{"compound": "SrBiO3", "space_group": "P21/c", "system": "+1.5% biaxial strain in the (010) plane", "method": "HSE06", "calculated bandgap energy [eV]": 1.2}
{"compound": "hexagonal CoNiAg₂", "space_group": "#187", "method": "LDA", "average DOS within approximately ±0.2 eV of the Fermi level [states/eV per atom]": 1.185, "spin polarization near the Fermi level [%]": -61.38, "maximum site-projected spin moment [μB]": 1.699}